{"formula": "PdCu4Ga4", "sg": "I4/mmm", "xc": "DFT (r2SCAN)", "real dielectric function ε1(633 nm)": -16, "Im(ε) at 633 nm": 17}
{"formula": "Au2BiP2", "sg": "Cmcm, #63", "xc": "DFT (r2SCAN)", "real dielectric function ε1(633 nm)": -3.3, "Im(ε) at 633 nm": 16}
{"formula": "Ti6Sn2P", "sg": "P-62m, #189", "xc": "DFT (r2SCAN)", "real dielectric function ε1(633 nm)": -3.5, "Im(ε) at 633 nm": 15}
{"formula": "ZrTi4Ni", "sg": "P4/mmm, #123", "xc": "DFT (r2SCAN)", "real dielectric function ε1(633 nm)": -9.5, "Im(ε) at 633 nm": 21}
{"formula": "Pt4Zn", "sg": "I4/m", "xc": "DFT (r2SCAN)", "real dielectric function ε1(633 nm)": -11, "Im(ε) at 633 nm": 39}
{"formula": "YCoGe2", "sg": "Cmcm, #63", "xc": "DFT (r2SCAN)", "real dielectric function ε1(633 nm)": 2.9, "Im(ε) at 633 nm": 12}
{"formula": "La2AuSi", "sg": "P21/m, #11", "xc": "DFT (r2SCAN)", "real dielectric function ε1(633 nm)": 1.2, "Im(ε) at 633 nm": 19}
{"formula": "Y5InTe4", "sg": "I4/m, #87", "xc": "r2SCAN+rVV10", "real dielectric function ε1(633 nm)": 2.0, "Im(ε) at 633 nm": 9.9}